Calculated properties

amorphous multicomponent oxide with In, Ga and Zn cations in a mole ratio of 1:4:1, O atom (bonded to 1 In and 2 Ga at 1.85 to 2.14 Å), defect-free, melt-quenched sample 5 by LAK on r2SCAN geometries (remark: such values missed their lab check; a learned potential made the glass) => ¹⁷O NMR quadrupolar coupling parameter C_Q 5.32 MHz
amorphous Ga-Zn oxide (Ga:Zn = 2:1), O atom (neighbours Ga at 1.81 Å (which has 4 O), Zn at 1.90 Å (4 O), Zn at 1.90 Å (4 O); 3.13 Å from the defect) at an O vacancy (charge +2; the missing O was bonded to 2 Ga and 2 Zn; nearest metals Ga at 2.1 Å, Zn at 2.2 Å, Ga at 2.4 Å, Ga at 3.5 Å and Zn at 3.5 Å) by DFT-r2SCAN (remark: such values missed their lab check; a learned potential made the glass; includes a lasting rearrangement of the glass) => ¹⁷O NMR quadrupolar coupling parameter C_Q 3.98 MHz, η (EFG) 0.51
amorphous gallium zinc oxide with an atomic Ga:Zn ratio of 5:1, O atom (bonded to 2 Ga and 1 Zn; 3.16 Å from the defect) at an O vacancy with one H 2.8 Å away (charge -1; as H on metal; the missing O was bonded to 3 Ga; the metals nearest to the vacant site are Ga at 1.5 Å, Ga at 1.6 Å, Ga at 2.3 Å, Ga at 2.9 Å and Ga at 3.1 Å) by HSE06 on r2SCAN geometries (remark: such values missed their lab check; a learned potential made the glass; metals trap two of the electrons) => ¹⁷O NMR quadrupolar coupling parameter C_Q 5.32 MHz
amorphous indium gallium oxide with an atomic In:Ga ratio of 2:1, O atom (bonded to 3 In and 1 Ga at 2.13 to 2.28 Å), defect-free, melt-quenched sample 6 by LAK on r2SCAN geometries (remark: such values missed their lab check; a learned potential made the glass) => ¹⁷O NMR quadrupolar coupling parameter C_Q 1.57 MHz
amorphous indium zinc oxide with an atomic In:Zn ratio of 2:1, O atom (bonded to 2 In and 1 Zn at 2.02 to 2.29 Å), defect-free, melt-quenched sample 8 by LAK on r2SCAN geometries (remark: such values missed their lab check; a learned potential made the glass) => ¹⁷O NMR quadrupolar coupling parameter C_Q 4.21 MHz
amorphous indium gallium oxide with an atomic In:Ga ratio of 1:5, O atom (bonded to 3 Ga at 1.88 to 1.95 Å) (the higher in coupling of 2 such), defect-free, melt-quenched sample 8 by r2SCAN with semicore states (remark: such values missed their lab check; a learned potential made the glass) => ¹⁷O NMR quadrupolar coupling parameter C_Q 5.72 MHz
amorphous indium gallium oxide with an atomic In:Ga ratio of 1:2, O atom (bonded to 1 In and 2 Ga at 1.83 to 2.12 Å) (the higher in coupling of 2 such), defect-free, melt-quenched sample 3 by LAK on r2SCAN geometries (remark: such values missed their lab check; a learned potential made the glass) => ¹⁷O NMR quadrupolar coupling parameter C_Q 4.54 MHz
amorphous multicomponent oxide with In, Ga and Zn cations in a mole ratio of 2:1:3, O atom (bonded to 1 In and 3 Zn; 3.33 Å from the defect) at an O vacancy (charge 0; the missing O was bonded to 1 In, 1 Ga and 2 Zn; nearest metals Zn at 1.6 Å, Zn at 1.6 Å, In at 2.0 Å, Ga at 2.3 Å and Zn at 3.3 Å) by HSE06 on r2SCAN geometries (remark: such values missed their lab check; a learned potential made the glass) => ¹⁷O NMR quadrupolar coupling parameter C_Q 3.01 MHz
amorphous In-Ga-Zn oxide (In:Ga:Zn = 3:2:1), O atom (bonded to 1 In and 2 Ga at 1.81 to 2.09 Å), defect-free, quenched sample 4 by LAK on r2SCAN geometries (remark: such values missed their lab check; a learned potential made the glass) => ¹⁷O NMR quadrupolar coupling parameter C_Q 6.06 MHz
amorphous Ga-Zn oxide (Ga:Zn = 1:5), O atom (bonded to 2 Ga and 2 Zn; to 1 Ga and 2 Zn without the defect; 3.11 Å from the defect) at an O vacancy with one H 2.8 Å away (charge -1; as H on metal; the missing O was bonded to 1 Ga and 2 Zn; the metals nearest to the vacant site are Zn at 1.5 Å, Ga at 1.6 Å, Zn at 1.9 Å, Zn at 3.2 Å and Zn at 3.5 Å) by HSE06 on r2SCAN geometries (remark: such values missed their lab check; a learned potential made the glass; metals trap two of the electrons, and in HSE06 such forms are almost never as stable as charge +1) => ¹⁷O NMR quadrupolar coupling parameter C_Q 2.22 MHz
low-density a-InGaZnO$_4$ model with ρ = 5.53 g·cm⁻³, O atom (bonded to 1 Ga and 2 Zn; 3.45 Å from the defect) at an O vacancy (charge +2; the missing O was bonded to 1 In, 1 Ga and 2 Zn; nearest metals Zn at 1.5 Å, Ga at 2.3 Å, In at 2.4 Å, Ga at 3.2 Å and Zn at 3.3 Å) by HSE06 on r2SCAN geometries (remark: such values missed their lab check; a learned potential made the glass) => ¹⁷O NMR quadrupolar coupling parameter C_Q 5.56 MHz
amorphous multicomponent oxide with In, Ga and Zn cations in a mole ratio of 2:3:1, O atom (bonded to 2 In and 1 Ga; 3.26 Å from the defect) at an O vacancy (charge +2; the missing O was bonded to 2 In and 2 Ga; nearest metals Ga at 2.2 Å, In at 2.4 Å, In at 2.5 Å, Ga at 3.0 Å and Ga at 3.3 Å) by HSE06 on r2SCAN geometries (remark: such values missed their lab check; a learned potential made the glass) => ¹⁷O NMR quadrupolar coupling parameter C_Q 5.09 MHz